DFT results

| crystal | symmetry | functional | average volume per atom [Å^3/atom] |
|---|---|---|---|
| FeIr2Al4 | P4/mmm, tetragonal | DFT-r2SCAN | 14.2 |